First-principles data

Within DFT-r2SCAN, SnIn₆Ag₂ in C2/m is found to have a Bader volume averaged over Ag sites of 21.7 Å3, a Bader volume averaged over In sites of 26.2 Å3 and a Bader volume averaged over Sn sites of 31.2 Å3.
Within DFT-r2SCAN, BiPd₃ in Pmma is found to have a Bader volume averaged over Pd sites of 16.7 Å3 and a Bader volume averaged over Bi sites of 19.1 Å3.
Within r²SCAN+rVV10, Zr₂YGdSb₂ in I4mm is found to have a Bader volume averaged over Gd sites of 20.7 Å3, a Bader volume averaged over Y sites of 18.1 Å3, a Bader volume averaged over Zr sites of 20.3 Å3 and a Bader volume averaged over Sb sites of 36.4 Å3.
Within DFT-r2SCAN, AuZr₂P in R-3m is found to have a Bader volume averaged over Zr sites of 14.2 Å3, a Bader volume averaged over Au sites of 28.8 Å3 and a Bader volume averaged over P sites of 22.9 Å3.
Mn2Cu3Ge in P63/mmc was studied in DFT-r2SCAN, where its Bader volume averaged over Mn sites equals 12.7 Å3, its Bader volume averaged over Cu sites equals 12.9 Å3 and its Bader volume averaged over Ge sites equals 16.2 Å3.
MoNaO₃F in P2₁/m was studied in DFT-r2SCAN, where its Bader volume averaged over Na sites equals 8.4 Å3, its Bader volume averaged over Mo sites equals 9.3 Å3, its Bader volume averaged over O sites equals 16.1 Å3 and its Bader volume averaged over F sites equals 14.6 Å3.
MoBaF₅ in P2₁2₁2₁ was studied in r²SCAN+U, where its Bader volume averaged over Ba sites equals 23.4 Å3, its Bader volume averaged over Mo sites equals 12.4 Å3 and its Bader volume averaged over F sites equals 13.6 Å3.
Within DFT-r2SCAN, chalcopyrite CdGeP₂ is found to have a Bader volume averaged over Cd sites of 21.2 Å3, a Bader volume averaged over Ge sites of 16.9 Å3 and a Bader volume averaged over P sites of 25.9 Å3.
Within DFT-r2SCAN, Fe₃Mn₂Ge in I4₁/amd is found to have a Bader volume averaged over Mn sites of 11.5 Å3, a Bader volume averaged over Fe sites of 12.0 Å3 and a Bader volume averaged over Ge sites of 15.1 Å3.
Ga₄AgIr₃Sr₂ in P-4m2 was studied in DFT-r2SCAN, where its Bader volume averaged over Sr sites equals 17.6 Å3, its Bader volume averaged over Ir sites equals 26.5 Å3, its Bader volume averaged over Ag sites equals 20.0 Å3 and its Bader volume averaged over Ga sites equals 15.2 Å3.
PtZnAc₂O₆ in P2₁/c was studied in DFT-r2SCAN, where its Bader volume averaged over Zn sites equals 8.1 Å3, its Bader volume averaged over Pt sites equals 12.0 Å3, its Bader volume averaged over Ac sites equals 20.2 Å3 and its Bader volume averaged over O sites equals 11.8 Å3.
SnI₃Cl in P2₁ was studied in r²SCAN+rVV10, where its Bader volume averaged over Sn sites equals 20.7 Å3, its Bader volume averaged over I sites equals 52.0 Å3 and its Bader volume averaged over Cl sites equals 38.3 Å3.